Ba$_2$HgB$_2$O$_6$ (R$\bar{3}$m) / HSE06@PBE / calculated band gap 3.22 eV
Ge$_2$S$_3$Se (P3m1) / rev-vdW-DF2 / calculated band gap 0.00 eV
TiAl (P$\bar{6}$m2) / GGA-PBE / lowest optical phonon at the zone centre (negative if imaginary) 179.8 cm⁻¹
InAlSb2 (P-4m2), at 2 GPa / GGA-PBE (remark: without LO-TO splitting) / highest zone-center phonon 316 cm⁻¹
NbCrC (P4/nmm) / GGA-PBEsol / formation energy -0.42 eV per atom
Si$_3$C$_2$Ge (P3m1) / GGA-PBE / volume 13.2 Å³ per atom
KLiTa$_2$O$_6$ (R32) / GGA-PBEsol / density 6.973 g/cm³ / mean distance to the nearest neighbour 2.074 Å / lattice constant a 5.497 Å / lattice constant c 13.76 Å / mean distance from the Ta site to its 6 nearest neighbours 1.987 Å
TiW (Cmmm) / GGA-PBE / longest distance from W to its first shell of neighbours 2.771 Å
Co$_2$NCl (P$\bar{4}$m2) / GGA-PBEsol / elastic constant C44 13.08 GPa / Poisson's ratio (Hill average) 0.390 / longitudinal speed of sound in a polycrystal 5.490 km/s / transverse speed of sound in a polycrystal 2.333 km/s / elastic Debye temperature 341.3 K
ZrTaTi$_6$Si$_8$ (Pmm2) / TPSS / density of states within about 0.4 eV of the Fermi level 0.587 states/eV per atom
Ge$_3$Sn (P3m1) / MACE-MPA-0 (machine-learned potential) (remark: without LO-TO splitting) / highest zone-center phonon 246 cm⁻¹
Hf$_4$TiN$_5$ (C2/m) / PET-OMAD-S (machine-learned potential) / lowest optical phonon at the zone centre (negative if imaginary) 107.2 cm⁻¹